First-principles data

Cu2TeS3 in Cc / PBE / volume per atom: 20.7 Å³ per atom
Cu2GeTe3 in No. 44 / HSE06 / volume per atom: 27.1 Å³ per atom
MoO2(SeO3) in Cc / r2SCAN+U / enthalpy of formation: -1.39 eV/atom
Cs2FeO(AsO4) in No. 20 / r2SCAN+U / theoretical density: 3.89 g/cm³ / E_hull (compound itself excluded from the hull): 35 meV/atom
BaNiBN in P4/nmm / PBE / volume per atom: 15.2 Å³ per atom
LaBiAl2O6 in No. 146 / HSE06 / net magnetization: 0.00 Bohr magnetons per atom
EuRhAs in No. 109 / r2SCAN / calculated band gap: 0.00 eV
CeRhAs in P-6m2 / r2SCAN / net magnetization: 0.00 Bohr magnetons per atom
MgCd4TeSe4 in I-4m2 / r2SCAN / enthalpy of formation: -0.86 eV/atom
Cs2CdPtCl6 in I4/mmm / HSE06 / calculated direct band gap: 2.83 eV
Tb2PdAl3 in No. 53 / PBE / theoretical density: 7.05 g/cm³ / N(EF): 0.67 per eV per atom
quadruple perovskite BiCu3Mn4O12 / r2SCAN / enthalpy of formation: -1.56 eV/atom
Tb2MgS4 in No. 55 / r2SCAN (remark: 4f moments left out) / net magnetization: 0.00 Bohr magnetons per atom
Gd3Ni3Bi4 in I-43d / PBE / volume per atom: 23.4 Å³ per atom
KMoReO6 in No. 131, non-spin-polarized / r2SCAN / theoretical density: 6.14 g/cm³ / atomization energy per atom: 5.46 eV/atom / N(EF): 0.222 per eV per atom
Na2FeO3 in No. 15 / r2SCAN+U / enthalpy of formation: -1.57 eV/atom